Simulation summary

Formula & Theory & Remark & Bond-breaking enthalpy at 298 K [kJ/mol] & Reaction Gibbs energy, Δ$_{r}$G, at T = 298 K and p = 1 bar [kJ/mol] & Reaction Gibbs energy, Δ$_{r}$G, at T = 500 K and p = 1 bar [kJ/mol] & Reaction Gibbs energy, Δ$_{r}$G, at T = 700 K and p = 1 bar [kJ/mol] \\
\hline
gas-phase reaction AlMe2Cl(C2H4) → AlMe2Cl + C2H4 & ωB97M-V//PBE0-D3(BJ) & this method missed its lab check; a ligand is only loosely held & 38.2 & -6 & -36 & -64 \\